DFT results

r²SCAN ΔSCF run on gallium mononitride, defect pair of Cd on the Ga site and Si on the Ga site, charge 0, atom: N with 1 Si at 1.73 Å, 2 Ga at 1.95 to 1.96 Å and 1 Cd at 2.23 Å, 1.7 Å from the defect (remark: such values missed their lab check) finished: N 1s binding energy shift with respect to the pristine bulk = -0.08 eV, initial-state contribution to the N 1s core-level shift relative to the perfect crystal = -0.20 eV, screening contribution to the N 1s binding-energy shift with respect to the pristine crystal = 0.12 eV
HSE06 ΔSCF run on SiO2 on the polar faces of GaN, N atom (bonded to 1 Ge at 1.78 Å and 3 Ga at 2.04 to 2.06 Å; bonded to the added Ge; 1.3 Å into the GaN from the interface at the Ga face (0001) of GaN) at a Ga dangling bond (backed by three N) with Ge in place of the Ga (charge +2; 1.2 Å into the GaN from the interface at the Ga face (0001) of GaN) in a stack (remark: atoms' shifts narrowly missed their lab check; one small model of the interface) finished: ΔEB(N 1s) relative to the same atom in the defect-free system = 2.06 eV
HSE06 ΔSCF on r²SCAN+rVV10 geometries run on OH-terminated α-cristobalite SiO₂(101) bearing 4.9 single Si–OH groups per square nanometer, N atom (in C6H19N3OTa; bonded to 2 C and Ta; N-C 1.45 to 1.46 Å, N-Ta 2.00 Å) of the adsorbed product of the step O-Ta(NMe2)4* + H2O → O-Ta(NMe2)3(OH)* + HNMe2 (earlier: Ta(NMe2)5 binds at O-H and loses NMe2 as HNMe2), adsorption density 0.61 nm⁻² (remark: not checked against measurements; the product may have lower forms) finished: core-level N 1s binding-energy shift relative to N bonded to 2 C and Ta in gaseous Ta(NMe2)5, a mean over 5 such atoms = 0.72 eV
r²SCAN ΔSCF on r²SCAN+rVV10 geometries run on bare monoclinic-phase HfO₂ (1̄11) substrate, N atom (in C9H17HfN2; bonded to 2 C and Hf, and to Hf of the surface; one of 2 alike) of the adsorbed product of the step HfCp(NMe2)3 → Hf(C5H5)(NMe2)2* + NMe2*, adsorption density 0.76 nm⁻² (remark: not checked against measurements; the product may have lower forms) finished: nitrogen 1s core-electron binding-energy shift relative to N bonded to 2 C and Hf in gaseous HfCp(NMe2)3, averaged over 3 such atoms = 0.44 eV, ground-state (initial-state) contribution to the N 1s binding-energy shift relative to N bonded to 2 C and Hf in gaseous HfCp(NMe2)3, averaged over 3 such atoms = 1.43 eV, relaxation contribution to the N 1s BE shift relative to N bonded to 2 C and Hf in the free HfCp(NMe2)3 molecule, a mean over 3 such atoms = -0.99 eV